Q: What does DFT (r2SCAN) give for La2PdAu3Ge4 (P-4m2)?
A: The absorption cross section per particle volume (C_abs/V) for a small sphere immersed in water, 400 to 700 nm is 17 μm²/μm³ and the absorption cross section per particle volume (C_abs/V) for a small sphere immersed in water, 700 to 1350 nm is 6.8 μm²/μm³.

Task: estimate the DFT (r2SCAN) result for Pt2RhS4 (Imma).
Answer: absorption cross section per particle volume (C_abs/V) for a small sphere immersed in water, 400 to 700 nm 16 μm²/μm³ and absorption cross section per particle volume (C_abs/V) for a small sphere immersed in water, 700 to 1350 nm 3.4 μm²/μm³

Task: estimate the DFT (r2SCAN) result for Ru5Ir3 (#25).
Answer: absorption cross section per particle volume (C_abs/V) for a small sphere immersed in water, 400 to 700 nm 5.9 μm²/μm³ and absorption cross section per particle volume (C_abs/V) for a small sphere immersed in water, 700 to 1350 nm 2.9 μm²/μm³

Task: estimate the DFT (r2SCAN) result for Ni4PtZn5 (#123).
Answer: absorption cross section per particle volume (C_abs/V) for a small sphere immersed in water, 400 to 700 nm 24 μm²/μm³ and absorption cross section per particle volume (C_abs/V) for a small sphere immersed in water, 700 to 1350 nm 5.1 μm²/μm³

Q: What does DFT (r2SCAN) give for Y2Zn2Ga (#65)?
A: The absorption cross section per particle volume (C_abs/V) for a small sphere immersed in water, 400 to 700 nm is 17 μm²/μm³ and the absorption cross section per particle volume (C_abs/V) for a small sphere immersed in water, 700 to 1350 nm is 7.8 μm²/μm³.

Q: What does DFT (r2SCAN) give for CaAg3Ga2 (#65)?
A: The absorption cross section per particle volume (C_abs/V) for a small sphere immersed in water, 400 to 700 nm is 20 μm²/μm³ and the absorption cross section per particle volume (C_abs/V) for a small sphere immersed in water, 700 to 1350 nm is 4.6 μm²/μm³.

Q: What does DFT (r2SCAN) give for Nb8Ge (Fmmm)?
A: The absorption cross section per particle volume (C_abs/V) for a small sphere immersed in water, 400 to 700 nm is 13 μm²/μm³ and the absorption cross section per particle volume (C_abs/V) for a small sphere immersed in water, 700 to 1350 nm is 3.0 μm²/μm³.

Task: estimate the DFT (r2SCAN) result for HfMoCu (#129).
Answer: absorption cross section per particle volume (C_abs/V) for a small sphere immersed in water, 400 to 700 nm 8.9 μm²/μm³ and absorption cross section per particle volume (C_abs/V) for a small sphere immersed in water, 700 to 1350 nm 4.8 μm²/μm³

Task: estimate the DFT (r2SCAN) result for Ce2Zn5Pb (#63).
Answer: absorption cross section per particle volume (C_abs/V) for a small sphere immersed in water, 400 to 700 nm 14 μm²/μm³ and absorption cross section per particle volume (C_abs/V) for a small sphere immersed in water, 700 to 1350 nm 4.9 μm²/μm³

Task: estimate the DFT (r2SCAN) result for La4YMg (#123).
Answer: absorption cross section per particle volume (C_abs/V) for a small sphere immersed in water, 400 to 700 nm 17 μm²/μm³ and absorption cross section per particle volume (C_abs/V) for a small sphere immersed in water, 700 to 1350 nm 4.1 μm²/μm³

Q: What does DFT (r2SCAN) give for LaPd2Al2 (#139)?
A: The absorption cross section per particle volume (C_abs/V) for a small sphere immersed in water, 400 to 700 nm is 29 μm²/μm³ and the absorption cross section per particle volume (C_abs/V) for a small sphere immersed in water, 700 to 1350 nm is 4.0 μm²/μm³.

Q: What does DFT (r2SCAN) give for V2PdPt (#123)?
A: The absorption cross section per particle volume (C_abs/V) for a small sphere immersed in water, 400 to 700 nm is 10 μm²/μm³ and the absorption cross section per particle volume (C_abs/V) for a small sphere immersed in water, 700 to 1350 nm is 4.1 μm²/μm³.

Q: What does DFT (r2SCAN) give for Nb5Ge (Cmmm)?
A: The absorption cross section per particle volume (C_abs/V) for a small sphere immersed in water, 400 to 700 nm is 12 μm²/μm³ and the absorption cross section per particle volume (C_abs/V) for a small sphere immersed in water, 700 to 1350 nm is 3.2 μm²/μm³.

Q: What does DFT (r2SCAN) give for Rh3PtSi2 (#26)?
A: The absorption cross section per particle volume (C_abs/V) for a small sphere immersed in water, 400 to 700 nm is 15 μm²/μm³ and the absorption cross section per particle volume (C_abs/V) for a small sphere immersed in water, 700 to 1350 nm is 5.0 μm²/μm³.

Task: estimate the DFT (r2SCAN) result for A15 Nb3Al (Pm-3n).
Answer: absorption cross section per particle volume (C_abs/V) for a small sphere immersed in water, 400 to 700 nm 11 μm²/μm³ and absorption cross section per particle volume (C_abs/V) for a small sphere immersed in water, 700 to 1350 nm 4.5 μm²/μm³

Task: estimate the DFT (r2SCAN) result for Ti6BBi2 (#189).
Answer: absorption cross section per particle volume (C_abs/V) for a small sphere immersed in water, 400 to 700 nm 13 μm²/μm³ and absorption cross section per particle volume (C_abs/V) for a small sphere immersed in water, 700 to 1350 nm 4.2 μm²/μm³

Task: estimate the r2SCAN+rVV10 result for Sr2RhP (#160).
Answer: absorption cross section per particle volume (C_abs/V) for a small sphere immersed in water, 400 to 700 nm 41 μm²/μm³ and absorption cross section per particle volume (C_abs/V) for a small sphere immersed in water, 700 to 1350 nm 6.0 μm²/μm³

Task: estimate the DFT (r2SCAN) result for SrMg9In3 (C2/m).
Answer: absorption cross section per particle volume (C_abs/V) for a small sphere immersed in water, 400 to 700 nm 9.3 μm²/μm³ and absorption cross section per particle volume (C_abs/V) for a small sphere immersed in water, 700 to 1350 nm 2.4 μm²/μm³

Task: estimate the DFT (r2SCAN) result for ScNiRhPd (#47).
Answer: absorption cross section per particle volume (C_abs/V) for a small sphere immersed in water, 400 to 700 nm 10 μm²/μm³ and absorption cross section per particle volume (C_abs/V) for a small sphere immersed in water, 700 to 1350 nm 5.7 μm²/μm³

Q: What does DFT (r2SCAN) give for CrPt6Sn (#123)?
A: The absorption cross section per particle volume (C_abs/V) for a small sphere immersed in water, 400 to 700 nm is 11 μm²/μm³ and the absorption cross section per particle volume (C_abs/V) for a small sphere immersed in water, 700 to 1350 nm is 4.1 μm²/μm³.

Q: What does DFT (r2SCAN) give for Sr3Ca3Au4 (#38)?
A: The absorption cross section per particle volume (C_abs/V) for a small sphere immersed in water, 400 to 700 nm is 52 μm²/μm³ and the absorption cross section per particle volume (C_abs/V) for a small sphere immersed in water, 700 to 1350 nm is 5.3 μm²/μm³.

Task: estimate the DFT (r2SCAN) result for Mg2Ir6B (#225).
Answer: absorption cross section per particle volume (C_abs/V) for a small sphere immersed in water, 400 to 700 nm 16 μm²/μm³ and absorption cross section per particle volume (C_abs/V) for a small sphere immersed in water, 700 to 1350 nm 4.2 μm²/μm³

Q: What does DFT (r2SCAN) give for PdCu8 (#139)?
A: The absorption cross section per particle volume (C_abs/V) for a small sphere immersed in water, 400 to 700 nm is 24 μm²/μm³ and the absorption cross section per particle volume (C_abs/V) for a small sphere immersed in water, 700 to 1350 nm is 3.2 μm²/μm³.

Q: What does DFT (r2SCAN) give for Sr2NiCu3Ge4 (#115)?
A: The absorption cross section per particle volume (C_abs/V) for a small sphere immersed in water, 400 to 700 nm is 28 μm²/μm³ and the absorption cross section per particle volume (C_abs/V) for a small sphere immersed in water, 700 to 1350 nm is 4.9 μm²/μm³.